We ran DFT (PBEsol) on InAlB2P4 in Pmm2 and found that its atomic volume is 16.6 Å^3/atom.
We ran DFT (r2SCAN) on B2PSb in R3m (ε_biax = +4.5% in the (0001) plane) and found that its calculated direct band gap is 0.962 eV.